Calculated properties

DFT (r2SCAN) run on AlRuO4 (No. 14) (remark: not an altermagnet) finished: maximum spin polarization of the current over all directions = 0.00 %, largest altermagnetic band splitting = 0.00 eV, mean altermagnetic band splitting = 0.000 eV
r2SCAN+U+rVV10 run on MoBr3 (R-3c) finished: maximum spin polarization of the current over all directions = 0.00 %, largest altermagnetic band splitting = 0.00 eV, mean altermagnetic band splitting = 0.000 eV, stabilization energy of the best altermagnetic state over the best non-altermagnetic state = -14.3 meV per magnetic atom
r2SCAN+U run on CuO (P42/m) (remark: not an altermagnet) finished: maximum spin polarization of the current over all directions = 0.00 %, largest altermagnetic band splitting = 0.00 eV, mean altermagnetic band splitting = 0.000 eV
r2SCAN+U run on manganese(II) molybdate (No. 113) (remark: not an altermagnet) finished: maximum spin polarization of the current over all directions = 0.00 %, largest altermagnetic band splitting = 0.00 eV, mean altermagnetic band splitting = 0.000 eV